Simulation summary

- AlW2Ti [P4/mmm, No. 123]: PET-OMAD-S (machine-learned potential) formation energy per atom 0.1 eV/atom